First-principles data

RPBE run on Sc₃AlN₄ (No. 65) (remark: doubtful: it includes the strain energy of another functional's geometry) finished: relative energy E_rel (reference: I4/mmm ordering) = -16.71 meV/atom